1T-HfS2 (space group P-3m1), two-dimensional crystal, 4 ML; MS2; CBM depth below vacuum: 5.3 eV